Computed values

| Formula | Symmetry | Case | Theory | Remark | Result |
|---|---|---|---|---|---|
| hexagonal Mg₂FeGa₃ | P6₃/mmc, No. 194 | - | r2SCAN | - | magnetic moment per atom 0.32 μ_B/atom |
| tetragonal Ag₂CuInS₄(100) surface | I-4, No. 82 | 5.6 Å film | HSE06 | doubtful: it includes the strain energy of another functional's geometry | surface energy per unit area 0.12 J/m² |
| rhombohedral BaRhPd₂Ga₄(11-20) surface | R-3m, No. 166 | 8.5 Å film | MACE-MPA-0 (machine-learned potential) | - | surface energy per unit area 0.75 J/m² |
| triclinic In₄Ga₄P₇As | P1, No. 1 | neutral point defect V_In (site 1 of 4), 32-atom cell, from the pure elements | r2SCAN | doubtful: it includes the strain energy of another functional's geometry | formation energy 4.04 eV |
| monoclinic PdIn | C2/m, No. 12 | neutral point defect V_In (next to 6 Pd), 30-atom cell, In-rich | MACE-MPA-0 (machine-learned potential) | - | formation energy 1.28 eV |
| orthorhombic AgPtCuAl₅ | Cmcm, No. 63 | - | EAM (force field) | - | volume per atom 15.6 Å3/atom |
| orthorhombic Na₄Ag₂PSb | Amm2, No. 38 | point defect Ge_Sb, 1 in 4 | MACE-MPA-0 (machine-learned potential) | - | energy of substitution 1.10 eV |
| Mg4HfSnO8 | F-43m | neutral Hf-on-Mg antisite, 28-atom cell | HSE06 | - | mean radial displacement of the defect's first coordination shell (positive outward) -0.038 Å; maximum host-atom displacement 0.275 Å |